{"compound": "Sm2GaTe", "space_group": "R-3m", "system": "neutral gallium vacancy", "method": "DFT (r2SCAN)", "remark": "4f moments left out", "M_tot(with vacancy) − M_tot(pristine) [Bohr magnetons]": 0.00}